{"formula": "trigonal ordered GaTe0.25Se0.75", "sg": "P3m1", "xc": "rVV10", "computed HOMO-LUMO gap [eV]": 0.126}
{"formula": "monoclinic ordered MoS1.25Se0.75", "sg": "Pm", "case": "substitutional Cl on the S site (site 5 of 5), 20% Cl substitution", "xc": "GFN1-xTB (tight binding)", "computed HOMO-LUMO gap [eV]": 0.000}